Calculated properties

TiS2, sheet, on the lattice of TiSe2; DFT-r2SCAN (remark: doubtful); lowest optical phonon at the zone centre (negative if imaginary): 84.83 cm⁻¹
orthorhombic Sc$_2$InN$_3$ (space group Immm), biaxially strained by +1.2% in the (001) plane; DFT-PBEsol; lowest optical phonon at the zone centre (negative if imaginary): 133.6 cm⁻¹; mean electronic relative permittivity: 9.610; long-wavelength refractive index (mean over directions): 3.100
cubic Ba$_2$AgSb (space group Fm$\bar{3}$m), +3% (001) biaxial strain, out-of-plane dimension fixed; DFT-PBEsol; lowest optical phonon at the zone centre (negative if imaginary): 47.27 cm⁻¹
trigonal ZrSi$_5$C$_6$ (space group P3m1); SevenNet-0 (machine-learned potential); lowest optical phonon at the zone centre (negative if imaginary): 63.51 cm⁻¹
tetragonal YAg$_2$ (space group I4/mmm); DFT-PBE; lowest optical phonon at the zone centre (negative if imaginary): 99.10 cm⁻¹
cubic Ca$_3$NF$_3$ (space group Pm$\bar{3}$m); PET-MAD-S 1.6 (machine-learned potential); lowest optical phonon at the zone centre (negative if imaginary): 144.9 cm⁻¹
monoclinic Sc$_2$AlGaN$_4$ (space group Pm); SevenNet-l3i5 (machine-learned potential); lowest optical phonon at the zone centre (negative if imaginary): 101.7 cm⁻¹
cubic NiSi$_2$ (space group Fm$\bar{3}$m), uniaxial [001] strain of +1.2%; PET-OMat-S (machine-learned potential); lowest optical phonon at the zone centre (negative if imaginary): 280.1 cm⁻¹
CrRh3 (space group Pm-3m); DFT-PBE; lowest optical phonon at the zone centre (negative if imaginary): 159.1 cm⁻¹
CsPbCl$_2$Br perovskite (space group P4/mmm); DFT-PBEsol; lowest optical phonon at the zone centre (negative if imaginary): -40.07 cm⁻¹
trigonal Ca$_2$BiCl (space group P3m1); PET-MAD-S 1.6 (machine-learned potential); lowest optical phonon at the zone centre (negative if imaginary): 64.90 cm⁻¹
cubic IrSn$_2$ (space group Fm$\bar{3}$m); DFT-r2SCAN; lowest optical phonon at the zone centre (negative if imaginary): 144.2 cm⁻¹
orthorhombic Nb$_2$WIrO$_8$ (space group Cmm2); PET-OMat-S (machine-learned potential); lowest optical phonon at the zone centre (negative if imaginary): 108.7 cm⁻¹
rhombohedral PbCdSSe (space group R3m), pressurized to 2 GPa; DFT-PBEsol; lowest optical phonon at the zone centre (negative if imaginary): 70.54 cm⁻¹
LaH2 (space group Fm-3m), on the lattice of LuH2; DFT-PBEsol; lowest optical phonon at the zone centre (negative if imaginary): 1242 cm⁻¹
hexagonal Lu$_2$O$_3$, at the lattice parameters of Y$_2$O$_3$; DFT-PBEsol; lowest optical phonon at the zone centre (negative if imaginary): 94.56 cm⁻¹; mean electronic relative permittivity: 4.359 [measured: unstrained Lu2O3 (Ia-3): electronic permittivity = 4]